Calculated properties

When the (11-20) surface of BaSrF4 (R-3m) (8.6 Å film) is calculated with PBE, the electron affinity is 0.96 eV.

When monoclinic dicopper tin trisulfide (Cc, monoclinic) is calculated with HSE06, the calculated band gap E<sub>g</sub> is 0.58 eV.

We ran PBE on a neutral calcium vacancy defect in chromatite (calcium chromate(VI)) (36-atom simulation cell) and found that its average outward displacement of the defect's nearest neighbors is 0.058 Å and its largest host-atom relaxation distance is 0.084 Å.

In experiments on ZrO2 (monoclinic, P21/c), the mean surface energy is 3.4 J/m² (surface enthalpy, anhydrous surface, averaged over facets, calorimetry on nanoparticles). We ran SevenNet-l3i5 (machine-learned potential) on the (001) surface of monoclinic ZrO2 (P21/c) (10.4 Å film) and found that its surface energy σ is 1.20 J m⁻².

When Zn8Se2Te3S3 (Pm) is calculated with PET-MAD-S 1.6 (machine-learned potential), the transverse elastic wave velocity in the polycrystal is 2.378 km/s and the Θ<sub>D</sub> (elastic) is 275.6 K.

We ran PBEsol on the CuAu-type PtNi (110) surface (film 7.6 angstroms in thickness) and found that its workfunction is 5.40 eV.

When the rhombohedral GeSb<sub>2</sub>Se<sub>4</sub> (10-11) surface (R-3m, rhombohedral) (film 10.6 angstroms in thickness) is calculated with r2SCAN (remark: doubtful), the DOS near E<sub>F</sub> (about ±0.2 eV) is 0.389 states/eV per atom.

We ran PBEsol on In3GaO6 (R3) and found that its energy of mixing ΔE<sub>mix</sub> (reference states: In<sub>2</sub>O<sub>3</sub> and Ga<sub>2</sub>O<sub>3</sub>, both in space group R-3c) is 19.14 meV atom⁻¹.